{"compound": "Pd2CuIn4", "space_group": "R-3m", "system": "neutral Cu-on-Pd antisite, 28-atom cell, from the pure elements", "method": "PET-OMAD-S (machine-learned potential)", "E_f [eV]": 0.97}